crystal & symmetry & functional & result \\
\hline
cubic MnRhPtZn & F-43m, No. 216 & r²SCAN & computed energy gap including spin-orbit interaction 0.00 eV \\
GeSe2F5 & C2/m & r2SCAN+rVV10 & mean atomic volume 16 Å3/atom \\
tetragonal Cs4TlI5 & I4, No. 79 & r2SCAN+rVV10 & formation enthalpy -1.5 eV/atom \\
hexagonal V4SiC2S & P-6m2, No. 187 & r²SCAN & V-3d N(EF) per eV per V atom 0.95; Si-3p N(EF) per eV per Si atom 0.23; C-2p N(EF) per eV per C atom 0.068; S-3p N(EF) per eV per S atom 0.12 \\
orthorhombic Nb4Ga2N & Pbam, No. 55 & r²SCAN & formation enthalpy -0.6 eV/atom \\
monoclinic TlSnBr5 & C2/c, No. 15 & r2SCAN+rVV10 & average Bader charge of Tl 0.73 e; average Bader charge of Sn 1.78 e; average Bader charge of Br -0.50 e \\
tetragonal ZrMnRu2 & P4/mmm, No. 123 & r²SCAN & shortest Mn–Ru distance 2.72 Å; shortest Zr–Ru distance 2.72 Å \\
BaCu3Ga2 & C2/m & r²SCAN & bare conduction-electron plasma energy Ep 4.00 eV; smallest eigenvalue of the unscreened plasma frequency tensor 2.37 eV; lowest-energy plasmon 11.02 eV; plasmonic figure of merit −ε′/ε″ at 633 nm 0.39; total solar absorptance of an opaque surface 36 %; daylight transmittance of a 10 nm film 34 % \\
tetragonal Y2Ni3CuSn4 & P-4m2, No. 115 & r²SCAN & Y-site Vzz 2.35 ×10²¹ V/m²; asymmetry parameter of the electric field gradient at Y 0.32; Cu-site Vzz -0.22 ×10²¹ V/m²; asymmetry parameter of the electric field gradient at Cu 0.00; modulus of the copper nuclear quadrupole coupling e²Qq/h 1.17 MHz; max. NQR freq. (Cu) 0.586 MHz \\
tetragonal Fe3Ni12Ge & P4/mmm, No. 123 & r²SCAN & ρλ figure of merit along the worst transport axis 16.3 ×10⁻¹⁶ Ω m²; spin polarization P of the electric current 68 % \\
tetragonal MgHfZrCu & P4mm, No. 99 & r²SCAN & CIELAB lightness L* 81; CIE a* 3; b* -1; chroma C* 3 \\
orthorhombic Pd7Te4 & P21212, No. 18 & r²SCAN & formation enthalpy -0.3 eV/atom \\